Task: estimate the r2SCAN result for the head-to-tail 90° domain wall on (101) in polar orthorhombic (Pca21) ZrO2 (a twin that exchanges a and c, by the operation (c,b,a)) (remark: not checked against measurements).
Answer: wall energy 381 mJ/m², barrier for the whole wall to move one step (with oxygen staying in its cation tetrahedron) 131.2 mJ/m² and change in polarization across the wall (with oxygen staying in its cation tetrahedron) 71.6 μC/cm²

Task: estimate the HSE06 on r²SCAN+rVV10 geometries result for the 180° domain wall on (010) in polar orthorhombic (Pca21) HfO2 (with the tetragonal pattern reversed and the polar layers shifted by half a cell) (remark: not checked against measurements; the cell's two walls differ; a lower form on the path isn't counted).
Answer: wall energy 362.1 mJ/m² and barrier for the whole wall to move one step (with oxygen staying in its cation tetrahedron) 270.4 mJ/m²